Calculated properties

amorphous Ga-Zn oxide (Ga:Zn = 2:1), O atom (neighbours Ga at 1.83 Å (which has 4 O), Ga at 1.87 Å (5 O), Zn at 1.98 Å (4 O)), defect-free, quenched sample 3, 1 eV broadening, energy scale calibrated to ZnO's measured peak by LAK with a full core hole on r2SCAN geometries (remark: such values missed their lab check; a learned potential made the glass) → onset of the O K-edge absorption (where the cross-section reaches 0.25 Mb) 532.69 eV, centroid of the O K-edge absorption (over 528 to 548 eV) 538.76 eV, peak energy of the O K-edge absorption (1st of 3 peaks) 534.3 eV, peak energy of the O K-edge absorption (2nd of 3 peaks) 538.1 eV, peak energy of the O K-edge absorption (3rd of 3 peaks) 545.3 eV